First-principles data

Compound; Symmetry; Case; Method; Result
CuZnF5; C2/m; using the CuHgF5 cell parameters; DFT-PBEsol; "mean distance to the nearest neighbour 1.907 Å; mean distance from the Zn site to its 6 nearest neighbours 2.172 Å"
La2NiZrO6; R-3; using the La2NiTiO6 cell parameters; hybrid DFT (HSE06); "mean distance to the nearest neighbour 2.065 Å; mean distance from the Zr site to its 6 nearest neighbours 2.028 Å"
PdB; I4_1/amd; using the CoB cell parameters; DFT (r2SCAN); "mean distance to the nearest neighbour 1.879 Å; mean distance from the Pd site to its 7 nearest neighbours 2.132 Å"
Hg3Se2Te; P31m; on the lattice of Cd3Se2Te; DFT (r2SCAN); "mean distance to the nearest neighbour 2.689 Å; mean distance from the Hg site to its 4 nearest neighbours 2.721 Å"
NiAs-type MoN; P63/mmc; +1.8% shear strain between [11-20] and [1-100]; DFT (r2SCAN); "mean distance to the nearest neighbour 2.172 Å; shortest distance from N to its first shell of neighbours 2.172 Å; longest distance from N to its first shell of neighbours 2.176 Å"
Rb3NiO2; P4_2/mnm; +2.25% axial strain along [110] at fixed cross-section; DFT (r2SCAN); "mean distance to the nearest neighbour 2.313 Å; shortest distance from O to its first shell of neighbours 1.756 Å; longest distance from O to its first shell of neighbours 1.766 Å"
InNaS; R-3m; using the InCuS cell parameters; DFT (r2SCAN); "mean distance to the nearest neighbour 2.426 Å; mean distance from the Na site to its 2 nearest neighbours 2.379 Å"
In7NAs6; R3m; (0001) biaxial strain, ε_∥ = +1.6%, ε_⊥ = 0; DFT (r2SCAN); "mean distance to the nearest neighbour 2.565 Å; shortest distance from N to its first shell of neighbours 2.170 Å; longest distance from N to its first shell of neighbours 2.170 Å"
YGeTaO6; P-31c; using the YTiTaO6 cell parameters; DFT (r2SCAN); "mean distance to the nearest neighbour 1.971 Å; mean distance from the Ge site to its 6 nearest neighbours 1.916 Å"
Mg2ScIn3; Cmmm; using the Mg2YIn3 cell parameters; DFT-PBEsol; "mean distance to the nearest neighbour 3.159 Å; mean distance from the Sc site to its 12 nearest neighbours 3.192 Å"
CsKTeF6; P312; +1.2% shear, axes [0001] and [11-20]; hybrid DFT (HSE06); "mean distance to the nearest neighbour 2.246 Å; shortest distance from K to its first shell of neighbours 2.663 Å; longest distance from K to its first shell of neighbours 2.675 Å"
PtNi2; P-3m1; using the CoNi2 cell parameters; DFT-PBEsol; "mean distance to the nearest neighbour 2.357 Å; mean distance from the Pt site to its 12 nearest neighbours 2.484 Å"
Li2CdSi; F-43m; using the Li2ZnSi cell parameters; DFT (r2SCAN); "mean distance to the nearest neighbour 2.599 Å; mean distance from the Cd site to its 8 nearest neighbours 2.599 Å"
Cu3Sn; P6_3/mmc; (11-20) biaxial strain, ε_∥ = +2.4%, ε_⊥ = 0; DFT (r2SCAN); "mean distance to the nearest neighbour 2.633 Å; shortest distance from Cu to its first shell of neighbours 2.583 Å; longest distance from Cu to its first shell of neighbours 3.052 Å"
CuLi2IrH6; P-3m1; using the NaLi2IrH6 cell parameters; hybrid DFT (HSE06); "mean distance to the nearest neighbour 1.812 Å; mean distance from the Cu site to its 6 nearest neighbours 2.283 Å"
FePd4Si2; R-3m; using the FeRh4Si2 cell parameters; DFT-PBEsol; "mean distance to the nearest neighbour 2.434 Å; mean distance from the Pd site to its first shell of neighbours 2.690 Å"